Calculated properties

r2SCAN+U run on orthorhombic CaMn2NiO5 [No. 57] finished: largest atomic moment = 3.33 μB, magnetisation = 0.00 T, lead of parallel spins over the best other order = -16 meV per magnetic atom